Simulation summary

With the Bethe-Salpeter equation (on r²SCAN's bands), we obtain for PbSiF6 (P2/c, #13) a S1 exciton binding energy (BSE) of 1.379 eV, an exciton singlet–triplet splitting of 1050.4 meV, an oscillator strength of the first bright exciton along its strongest polarization direction of 21.2 per nm³, a total oscillator strength of the lowest bright exciton of 7.06 per nm³, an offset above S1 of the lowest singlet exciton that is not optically dark of 51 meV and an energy separation from S1 to the first bright excitonic state of 51 meV.
Calculations on Ba2RbSiO4F (I4/mcm, #140) (gap: G0W0) with the Bethe-Salpeter equation (on r²SCAN's bands) yield a S1 exciton binding energy (BSE) of 1.217 eV, an energy separation from S1 to the first bright excitonic state of 506 meV, an offset above S1 of the lowest singlet exciton that is not optically dark of 313 meV, a total oscillator strength of the lowest bright exciton of 1.58 per nm³, an oscillator strength of the first bright exciton along its strongest polarization direction of 4.7 per nm³ and an exciton singlet–triplet splitting of 51.5 meV.
Calculations on KMgHF2 (Pmma) with the Bethe-Salpeter equation (on r²SCAN's bands) yield a S1 exciton binding energy (BSE) of 1.289 eV, an energy separation from S1 to the first bright excitonic state of 0.000 meV, an offset above S1 of the lowest singlet exciton that is not optically dark of 0.000 meV, a total oscillator strength of the lowest bright exciton of 5.79 per nm³, an oscillator strength of the first bright exciton along its strongest polarization direction of 17.4 per nm³ and an exciton singlet–triplet splitting of 666.4 meV.
Calculations on baddeleyite-type TiO2 with the Bethe-Salpeter equation (on r²SCAN's bands) yield a S1 exciton binding energy (BSE) of 0.358 eV, an energy separation from S1 to the first bright excitonic state of 0.000 meV, an offset above S1 of the lowest singlet exciton that is not optically dark of 0.000 meV, a total oscillator strength of the lowest bright exciton of 1.07 per nm³, an oscillator strength of the first bright exciton along its strongest polarization direction of 3.2 per nm³ and an exciton singlet–triplet splitting of 30.5 meV. Experimentally, TiO2 (rutile, P42/mnm) has an exciton binding energy of 6 meV.